PtAl2 (Fm-3m), Cr on Al's site, rich limits set by the pure elements or spontaneous vacancies, ignoring other compounds by optB86b-vdW on r2SCAN geometries (remark: not checked against measurements) → dissolution energy of Cr from bulk Cr (Pt-rich) 0.61 eV, dissolution energy of Cr from bulk Cr (Al-rich) 1.93 eV